DFT results

The (100) surface of orthorhombic ordered Ga0.5Al0.5N in Pmn2_1 (7.9 Å slab) was studied in DFT-LDA (remark: doubtful: it includes the strain energy of another functional's geometry), where its specific surface energy equals 2.28 J/m2.